* MoSTe (space group P-3m1, #164): PBE+D3(BJ) lattice constant a 3.315 Å, lattice constant c 12.91 Å
* L12 PtFe3(111) (space group Pm-3m, #221), d_slab = 8.6 Å: LDA (VWN) net moment 2.16 μB per atom
* Ti2NbN3 (space group I4/mmm), (110) surface, 4.3 Å film: PBEsol density of states within about 0.2 eV of the Fermi level 0.643 states/eV per atom
* AlLiSiGeO6 (space group C2, #5): PBE+D3(BJ) calculated band gap 4.00 eV
* ordered AgBiSe1.75S0.25 (space group R3m, #160), neutral Ag interstitial, cell size N_atoms = 32: PBEsol largest shift of a host atom 2.225 Å
* C16 Zr2Ni (space group I4/mcm): r2SCAN density of states within about 0.4 eV of the Fermi level 1.054 states/eV per atom
* Al4ZrBaSi4 (space group P2/m, #10): PBE energy of formation -0.19 eV per atom
* ordered In0.5Al0.5P(100) (space group Pmn2_1, #31), d_slab = 8.0 Å: PBE ionization potential 5.64 eV
* Al5Cu2Rh5NbTi (space group P4mm, #99): SevenNet-0 (machine-learned potential) shear modulus (Hill average) 29.31 GPa, Young's modulus (Hill average) 82.77 GPa, elastic constant C11 180.4 GPa, elastic constant C12 147.4 GPa, elastic constant C13 143.4 GPa, elastic constant C33 183.3 GPa
* ruthenia(110) (space group Pa-3, #205), d_slab = 3.4 Å: PBE density of states within about 0.2 eV of the Fermi level 0.819 states/eV per atom
* hcp Pd (space group P63/mmc), (0001) surface, 6.8 Å film: PBEsol surface energy 1.61 J/m² [experimental value: Pd (fcc, Fm-3m): mean surface energy = 2.1 J/m²]
* β-mercury(II) sulfide (space group F-43m, #216): PET-OMat-S (machine-learned potential) bulk modulus 47 GPa [experimental value: HgS (cinnabar, P3121): bulk modulus = 19.4 GPa (diamond-anvil powder XRD)]
* SnTiCd2O6 (space group R3, #146): PBE (remark: doubtful: it includes the strain energy of another functional's geometry) energy of mixing from CdSnO3 and CdTiO3 in the R-3 structure 24.95 meV/atom
* iron monoboride(001) (space group Pnma, #62), d_slab = 4.0 Å: PBEsol net moment 0.98 μB per atom
* PtSnS4 (space group P2/m, #10), two-dimensional structure, 1 monolayer: LDA hole mass (harmonic mean over directions) 0.473 m_e
* ordered CaInSb0.75As0.25 (space group R3m, #160): PET-OMAD-S (machine-learned potential) energy of formation -0.58 eV per atom